Computed values

Crystal	Space group	Case	Method	Result	measured
CdHgZn₄Se₆	P3m1, #156	-	DFT-HSE06	effective mass of electrons 0.11 m_0	-
RhAgCu6	Pmm2	-	DFT-r2SCAN	near-Fermi-level density of states (DOS, window half-width ≈ 0.4 eV) 0.475 states/eV per atom	-
Hf₄Mo₃	C2/m, #12	-	PET-OMat-S (machine-learned potential)	mean atomic volume 19 Å³ per atom	-
CuAu-type CuInS₂	-	under uniaxial strain of +0.5% in the [110] direction	DFT-r2SCAN	E_onset (α = 10 μm⁻¹) 1.924 eV; spectral reflectance at 589 nm 26.11 %; real part of the complex refractive index at 589 nm 2.914; optical extinction coefficient at a wavelength of 589 nm 0.673; real part of the complex refractive index at 193 nm 2.109; optical extinction coefficient at a wavelength of 193 nm 1.998	unstrained CuInS2 (chalcopyrite, I-42d): refractive index 2.6